Computed values

With PBEsol + Landauer transport, we obtain for the RuAl(110)/O/RuAl(110) sandwich (CsCl-type RuAl, 28.6 O atoms per nm²) (bottom-to-top order, close-packed directions parallel) (remark: the same calculation in r2SCAN missed its lab check on sharp joins of pure metals; an idealized interface; tunneling, so only an order of magnitude; its magnetic state is unsure; a lower structure may exist) a specific resistance of 180 fΩ m², a mean electron reflection probability of 99.6 % and a Landauer conductance per area of 0.005540 ×10¹⁵ S/m².